Task: estimate the PBEsol result for hexagonal Sc5As3 in P63/mcm.
Answer: DOS within ~0.4 eV of EF 0.748 states/eV per atom

Q: What does HSE12 give for the (0 1 0) monoclinic Zn3Mg3S5Se surface in Cm (11.8 Å thick film) (remark: doubtful: it includes the strain energy of another functional's geometry)?
A: The specific surface energy is 0.5 J/m^2.

Q: What does PBEsol give for tetragonal Sn4AuPt in P4/mmm?
A: The formation energy per atom is -0.3 eV/atom.

Experimentally, SnZnO3 (phase not stated) has a band gap of 3.5 eV (1e+20 carriers per cm³).
Task: estimate the HSE06 result for the neutral Sn_i defect in rhombohedral SnZnO3 in R32 (40-atom host supercell).
Answer: theoretical widest band gap in the vicinity of the Fermi level 1.542 eV and theoretical E_gap (HOMO-LUMO) 1.458 eV

Task: estimate the PBEsol result for the (0 1 0) monoclinic CuScSrTe3 surface in P21/m (10.5 Å thick film).
Answer: electron affinity χ 4.0 eV

Q: What does MACE-MPA-0+D3(BJ) (machine-learned potential) give for the neutral Te_Sb defect (site 2 of 4) in monoclinic SnGeSb4Te8 in Pm (relative to the pure elements, supercell of 28 atoms)?
A: The defect formation enthalpy ΔHf is 0.6 eV.

Q: What does r2SCAN give for the neutral S_In defect (next to 1 In, 1 S and 2 Te) in orthorhombic In2TeS in Pmn21 (relative to the pure elements, supercell of 32 atoms) (remark: doubtful: it includes the strain energy of another functional's geometry)?
A: The defect formation enthalpy ΔHf is 2.2 eV.

As measured, ZnTe (F-43m) has a band gap of 2.26 eV (bulk).
Q: What does DD-PBE0 give for hexagonal ZnTe in P6422?
A: The theoretical widest band gap in the vicinity of the Fermi level is 0.993 eV and the theoretical E_gap (HOMO-LUMO) is 0.993 eV.